First-principles data

At the r2SCAN+U level, MgNi3(P2O7)2 in P21/c shows an energy separation to the next valence band of the same spin of 0.00 eV.

At the r2SCAN+U level, CaFe2(PO4)2 in C2/c, #15 shows an energy separation to the next valence band of the same spin of 0.00 eV and a depth of the opposite-spin valence-band top below the VBM of 0.04 eV.

At the r2SCAN+U level, NaZnVF6 in P-31c, #163 shows an energy separation to the next valence band of the same spin of 0.00 eV and a depth of the opposite-spin valence-band top below the VBM of 2.54 eV.

According to r2SCAN, KNaCmNbO5 in P4/nmm, #129 has an energy separation to the next valence band of the same spin of 0.68 eV.

At the r2SCAN+U level, Ra2CrNbO6 in Fm-3m, #225 shows an energy separation to the next valence band of the same spin of 0.22 eV.

According to r2SCAN+rVV10, Rb2MnSeS2 in C2/m, #12 has an energy separation to the next valence band of the same spin of 0.00 eV.

At the r2SCAN level, AcPuPO2 in Cmcm, #63 shows an energy separation to the next valence band of the same spin of 0.27 eV.

According to r2SCAN+U+rVV10, ordered K0.5Na0.5MnCl3 in C2/c, #15 has an energy separation to the next valence band of the same spin of 0.01 eV.

At the r2SCAN+rVV10 level, Cs2Na2NpTe4 in C2/m shows an energy separation to the next valence band of the same spin of 0.00 eV.

According to r2SCAN, Ba2PbNpO6 in C2/m, #12 has an energy separation to the next valence band of the same spin of 0.03 eV.

At the r2SCAN+rVV10 level, C3H8Cl5N2NaO2Os in P-1, #2 shows an energy separation to the next valence band of the same spin of 0.00 eV.

According to r2SCAN+U, Zn2GaV3O8 in R-3, #148 has an energy separation to the next valence band of the same spin of 0.00 eV.

At the r2SCAN level, CoCN2 in P63/mmc, #194 shows an energy separation to the next valence band of the same spin of 0.33 eV.

At the r2SCAN level, Li2Cu2NpS4 in C2/m, #12 shows an energy separation to the next valence band of the same spin of 0.23 eV.

At the r2SCAN level, CuC2N8·H2O in C2/c, #15 shows an energy separation to the next valence band of the same spin of 0.03 eV.

According to r2SCAN+U, Ra2GdCu2CoO7 in Pmmm, #47 has an energy separation to the next valence band of the same spin of 0.00 eV.